First-principles data

[DFT (LDA)] Li₂AuGa (space group F-43m): N(E) within ~0.2 eV of EF = 0.298 states/eV per atom, avg. Fermi velocity vF = 10.27 10⁵ m/s